Simulation summary

| compound | symmetry | case | theory | remark | result |
|---|---|---|---|---|---|
| O impurity in a Σ3 [1-10](112) symmetric tilt boundary of FCC Rh | - | interstitial site, solute coverage 2.83 atoms/nm² | r²SCAN | the solute changed the boundary's structure | nearest-neighbor O-Rh distance (shortest) 2.06 angstrom; Q<sub>Bader</sub> of solute O -0.91 e; change in grain boundary normal expansion with respect to the clean boundary 0.21 angstrom |
| amorphous InGaZnO4 of low density (4.75 g/cm³) | - | O atom (bonded to 1 In and 2 Ga; 3.72 Å from the defect) at an O vacancy (charge +2; the missing O was bonded to 1 In, 1 Ga and 1 Zn; nearest metals Zn at 2.3 Å, In at 3.3 Å, Ga at 3.3 Å and In at 3.6 Å) | r²SCAN | such values missed their lab check; a learned potential made the glass | oxygen-17 quadrupolar coupling C_Q 5.39 MHz; quadrupole asymmetry parameter η 0.33 |
| gas-phase reaction SePhCl → SeCl + Ph | - | - | a collision-limit estimate on PBE0-D3(BJ) | not checked against measurements | log10 of an upper bound on the high-pressure rate constant in s⁻¹ at 200 °C -14.9; log10 of an upper bound on the high-pressure rate constant in s⁻¹ at 300 °C -9.2; log10 of an upper bound on the high-pressure rate constant in s⁻¹ at 400 °C -5.1 |
| ZrI<sub>4</sub> adsorbed on hydroxylated α-cristobalite SiO<sub>2</sub>(101) with 4.9 single Si–OH groups per nm² | - | molecular adsorbate, areal density 0.61 nm⁻² | RPBE-D3//r2SCAN+rVV10 | the same calculation in r2SCAN+rVV10 missed its lab check | electronic adsorption energy ΔE<sub>ads</sub>, exothermic negative -0.84 eV |
| ZnP<sub>4</sub> | P4<sub>1</sub>2<sub>1</sub>2 | - | rev-vdW-DF2 | not checked against measurements | harmonic formation enthalpy at 298 K relative to solid Zn and black P -0.114 eV atom⁻¹ |
| w-AlN | - | Be-on-Al substitution, defects of charge -1 at 1 × 10²⁰ cm⁻³, no scattering by free electrons or holes | PBEsol (partly with r2SCAN force constants) + T-matrix and Boltzmann transport | the same calculation in r2SCAN missed its lab check on dopants that give free carriers; the defect's scattering is probably a little low | average rate of phonon scattering by defects at 2 THz 0.10 ns⁻¹; average rate of phonon scattering by defects at 3 THz 0.55 ns⁻¹; average rate of phonon scattering by defects at 4 THz 1.8 ns⁻¹; average rate of phonon scattering by defects at 6 THz 11 ns⁻¹; average rate of phonon scattering by defects at 8 THz 53 ns⁻¹; average rate of phonon scattering by defects at 12 THz 100 ns⁻¹ |
| originally bare rutile-type TiO<sub>2</sub>(110) slab with 2.6 O nm⁻² removed and 2 Cl added in place of each | - | simulation cell with a 1.15 nm² cross-section parallel to the surface | HSE06//r2SCAN+rVV10 | a rebuilt layer, which a real surface needn't reach; sensitive to the slab's thickness | E<sub>HOMO</sub> of the slab's top half (vs. vacuum level) -8.81 eV; lowest unoccupied state in the upper half of the slab, referenced to the vacuum level -5.60 eV |
| β-Si<sub>3</sub>N<sub>4</sub>(0001) with NH<sub>2</sub> and NH coverages of 6.0 and 6.0 nm⁻² | - | band of the N-H stretch of hydrogen-bonded NH2 bonded to Hf and Si (one mode per cell) at the reacting site after the step N-H* + Hf(OMe)4 → N-Hf(OMe)3* + MeOH, cell covering 1.5 square nanometres | r2SCAN+rVV10 | not checked against measurements; the product may have lower forms | out-of-plane IR intensity per cell 29 km/mol |
| reaction Ru(C2H5)(Cp)* → Ru(C2H5)* + (Cp)* on Ru(10-15) | - | - | harmonic transition-state theory on rev-vdW-DF2 | this method missed its lab check on barriers | log10 k<sub>fwd</sub> (s⁻¹) at 200 °C 11.5; log10 k<sub>fwd</sub> (s⁻¹) at 300 °C 11.8; log10 k<sub>fwd</sub> (s⁻¹) at 400 °C 12.0; log10(k<sub>rev</sub>/s⁻¹) at 300 °C, per site at unit coverages 7.5 |
| monoclinic (P21/c) ZrO2 with Y on 6.25% of the cation sites and compensating vacancies on 1.56% of the O sites, with the dopants filling adjacent cation planes in turn, normal to the polar phase's c axis | - | stress-free, Zr30Y2O63 cell | r2SCAN+rVV10 | - | density ρ 5.743 g cm⁻³; ω<sub>eff</sub> of the polar phonons 345 cm-1 |
| Ir | Fm-3m | freestanding 1.09-nm-thick (110)-oriented thin film, 8 atomic planes, ordered array of 9.5 Cl adatoms per nm² on the upper surface | r²SCAN | this method missed its lab check on elements' work functions; magnetic here, unlike the bulk, perhaps spuriously | WF (avg. of top and bottom faces) 5.39 eV |
| adsorbed C<sub>2</sub>H<sub>6</sub> on W(110) | - | - | detailed balance with unit sticking on optB88-vdW//rev-vdW-DF2 | the same calculation in rev-vdW-DF2 missed its lab check on binding energies | log10(k<sub>d</sub>/s⁻¹) for desorption at 200 °C 11.3; log10(k<sub>d</sub>/s⁻¹) for desorption at 300 °C 11.7; log10(k<sub>d</sub>/s⁻¹) for desorption at 400 °C 12.0 |